First-principles data

Crystal	Symmetry	Method	Result
RhCoIr$_{2}$Ba$_{2}$B$_{4}$	C222	HSE	incompressibility 103 GPa
Ru3Al5	P-6m2	PET-OMat-S (machine-learned potential)	atomic volume 14.8 Å³/atom
SnPd$_{5}$Si	P4/mmm	LDA	atomic volume 15.1 Å³/atom
AuIn$_{4}$Sb$_{5}$	Imm2	HSE	density of states within about 0.2 eV of the Fermi energy 0.348 states/eV per atom